Simulation summary

HfTaSiGe (Pm) was studied in r2SCAN (remark: doubtful: it includes the strain energy of another functional's geometry), where its formation energy equals -0.47 eV per atom. Hf2CoIr3Si4 (C222) was studied in PBE, where its formation energy equals -0.82 eV per atom.